Simulation summary

* Ba4Hf3TiO12 in Amm2: AK13 (remark: doubtful) m<sub>h</sub>* (harmonic average over directions) 1.559 mₑ
* HfSnO4 in Pmn21: MACE-MPA-0 (machine-learned potential) E<sub>f</sub> -2.5 eV per atom
* trigonal InGeCrF<sub>6</sub> in P3, no. 143, on the lattice of InSnCrF6: rVV10 (remark: doubtful) Ge-site bond length averaged over the 3 nearest neighbours 2.028 angstrom
* orthorhombic AlMo<sub>2</sub>Ru in Ama2, no. 40: OFR2 DOS within ~0.2 eV of E<sub>F</sub> 0.740 states/eV per atom
* triclinic SeICl in P1, no. 1: rVV10 average volume per atom 35 Å³/atom
* monoclinic Mo<sub>2</sub>CrLi<sub>3</sub>O<sub>6</sub> in C2/m, no. 12: vdW-DF-cx (remark: not the ground state; doubtful) average volume per atom 9 Å³/atom
* Ti2WPd in P4/mmm: DFT (r2SCAN) E<sub>f</sub> -0.4 eV per atom
* B2 MgAu in Pm-3m, no. 221: DFT (PBEsol) ρ 10.62 g/cc, mean nearest-neighbor separation 2.822 angstrom, unit-cell edge length a 3.258 angstrom, Mg-site bond length averaged over the 12 nearest neighbours 2.967 angstrom; vs measured: a = 3.266 Å (CsCl type (B2))
* tetragonal V<sub>2</sub>Ta<sub>2</sub>Si<sub>4</sub>Sb<sub>3</sub>P in I4mm, no. 107: LAK (remark: doubtful: it includes the strain energy of another functional's geometry) TaVSi<sub>2</sub>Sb<sub>2</sub>–TaVSi<sub>2</sub>P<sub>2</sub> mixing energy (P4mm endmembers as reference) 76.05 meV atom⁻¹
* MgZn3Se2Te2 in Cm: PBEsol+D3(BJ) average volume per atom 25 Å³/atom
* rhombohedral GaTi<sub>6</sub>O in R-3, no. 148: rev-vdW-DF2 DOS within ~0.2 eV of E<sub>F</sub> 0.936 states/eV per atom
* orthorhombic Sn<sub>2</sub>Si<sub>2</sub>Ge<sub>3</sub>C in Cmm2, no. 35: DFT (LDA) DOS within ~0.4 eV of E<sub>F</sub> 0.146 states/eV per atom, highest zone-center phonon frequency of the computed cell 567.6 cm^-1
* monoclinic Au<sub>2</sub>MgF<sub>8</sub> in C2/m, no. 12, -3% biaxial strain in the (001) plane: optB88-vdW computed minimum direct band gap 1.846 eV
* monoclinic TaLiNa<sub>2</sub>SSe<sub>3</sub> in Cm, no. 8: DFT (r2SCAN) average volume per atom 39 Å³/atom
* LaCuN in P4/nmm: DFT (r2SCAN) E<sub>f</sub> -0.8 eV per atom
* tetragonal YCa<sub>2</sub>Ba in P4/mmm, no. 123: hybrid DFT (HSE06) average volume per atom 45 Å³/atom